First-principles data

monoclinic hafnia in P2$_{1}$/c, sulfur incorporated on the oxygen sublattice neighboring barium incorporated on the hafnium sublattice (S$_{\mathrm{O}}$–Ba$_{\mathrm{Hf}}$), charge +1, spin 1/2, on the O site with 3 Hf at a mean 2.08 Å, about C1 symmetry, nucleus: O with 3 Hf at 2.04 to 2.13 Å, 2.46 Å from the atom with the most spin; r²SCAN on HSE06 geometries (remark: this charge is never the stable one; in a test radical the isotropic part was over 25% off the all-electron value); isotropic part of the ¹⁷O hyperfine tensor: -33.4 MHz; ¹⁷O dipolar hyperfine coupling T (A∥ = a$_{iso}$ + 2T): -16.2 MHz